Computed values

Mg4RuO5 (C2/m) was studied in r2SCAN, where its formation energy equals -2.40 eV per atom.

the La4GeN2(130) surface (Cmcm) was studied in r2SCAN, where its surface energy equals 0.65 J/m².

Within r2SCAN+U ΔSCF, scaled to measurement, LaLuO3 (lanthanum lutetium oxide) (Pnma) is found to have an estimated energy of Ce³⁺'s lowest 4f-5d absorption of 3.84 eV.

the Ti10O19(010) surface (C2/m) was studied in r2SCAN, where its work function equals 4.12 eV.

TlGd4Al3Ta2O16 (Pc) was studied in r2SCAN+rVV10, where its computed band gap equals 3.39 eV.

The (10-1) face of BiAsO4 (bismuth arsenate) (P2_1/m) was studied in r2SCAN+D4, where its surface energy equals 0.67 J/m².

LiMgGeO2(BO3) (Pbam) was studied in HSE06, where its computed least direct gap equals 5.77 eV.

Within r2SCAN, Ta2FeNiGe2 (I-42d) is found to have a volume of 15.3 Å³ per atom.

A Vac_N[0] center in Ba2CeYTi2N6 (P-1) (N-rich limit) was studied in r2SCAN, where its formation energy equals 4.12 eV.

Ca4Ni3V(P2O7)4 (P1) (gap: own, wavelength: 589, thickness: 500) was studied in r2SCAN+U with independent particles and r2SCAN+U's gap, where absorption reaches 1 per μm, where its photon energy at which absorption reaches 1 per μm equals 1.79 eV.

Within HSE06, Ba2Y2O5 (C2/m) is found to have a computed least direct gap of 4.52 eV and a computed band gap with spin-orbit coupling of 4.35 eV.

Within the study of a defect (r2SCAN, against HSE06's band edges), an Ar_i center in kyanite (Al2SiO5) is found to have a defect's formation energy in mid-gap, under the growth that favours it of 8.92 eV and an interstitial's formation energy in mid-gap, from its element of 8.92 eV.

Within r2SCAN+rVV10, against HSE06's band edges, a Cd_In center in InGa2Te3 (C2/m) is found to have a defect's acceptor level, above the valence-band top of 0.11 eV and a defect's deepest level, from the nearer band edge of 0.11 eV.

Ti4Fe3Co (R-3m) was studied in r2SCAN, where its magnetic moment equals 0.14 μB per atom.

Within LDA, RbTiO2 (R-3m) is found to have a volume of 12.5 Å³ per atom.

Nb2W3Ir (P4/mmm) was studied in r2SCAN, where its shear modulus equals 104 GPa and its Young's modulus equals 278 GPa.

Within r2SCAN, La2OTe2 (Pmmn) is found to have an elongation of the equilibrium shape of 1.09, a flatness of the equilibrium shape of 2.21, a share of the equilibrium shape on its main form of face of 49 %, a mean surface energy of the equilibrium shape of 0.46 J/m², a formation energy of a 5 nm particle of -2.446 eV per atom and a sphericity of the equilibrium shape of 0.82.

Within r2SCAN+rVV10, a Vac_Se[0] center in Sr4Cd2As2Se3 (P6_3/mmc) is found to have a change of the net moment by a vacancy of 0.00 μB.

LaTa2W2O11Cl2 (I4/mmm) was studied in r2SCAN+D4, where its density equals 6.58 g/cm³ and its states at Fermi level equals 0.266 per eV per atom.

LaAuO2 (R-3m) was studied in HSE06, where its magnetic moment equals 0.00 μB per atom.

Within r2SCAN+rVV10, Bi3O2Se3 (I4/mmm) is found to have a volume of 22.6 Å³ per atom.

the LaCuOI2(001) surface (P2_1/m) was studied in r2SCAN, where its surface energy equals 0.03 J/m².

Pr3SbSe3 (I4132) was studied in r2SCAN+rVV10, where its volume equals 33.4 Å³ per atom.

Ni6Ag3Cd2In13 (P3m1) was studied in r2SCAN, where its density equals 8.41 g/cm³, its energy above competing phases equals 41 meV/atom, its cohesive energy equals 3.03 eV/atom and its states at Fermi level equals 0.33 per eV per atom.

Within HSE06, SrPr2Sc2O7 (Cmc2_1) (remark: 4f levels left out) is found to have a computed band gap of 5.56 eV.

LaCeLuPN5 (Fmmm) was studied in r2SCAN, where its volume equals 12.7 Å³ per atom.

Within HSE06, Ba2Ge3SiO10 (P2_1) is found to have a computed least direct gap of 5.37 eV, a density of 4.31 g/cm³ and an energy above competing phases of 28 meV/atom.

Within HSE06, SrI2 (strontium iodide) (P4_2/mnm) is found to have a computed band gap of 4.83 eV.

Within r2SCAN+rVV10, PbCdI4 (Pnma) is found to have a shear modulus of 4 GPa and a Young's modulus of 11 GPa.

Within r2SCAN, PtSbAs (P2_13) is found to have a volume of 20.4 Å³ per atom.

VGa3 (I4/mmm) was studied in r2SCAN+rVV10, where its bulk modulus equals 135 GPa.

Within r2SCAN+rVV10, GdSnI8O23F (P1) is found to have a volume of 16.2 Å³ per atom.